First-principles data

Crystal	Space group	Theory	Bulk modulus [GPa]
YPd6Sb	P4/mmm	DFT-r2SCAN	149
La4Co3CrO12	P-1	r²SCAN+U	180
Sm2TiO5	Pnma	DFT-r2SCAN	142
CoNiCu	P4/nmm	DFT-r2SCAN	200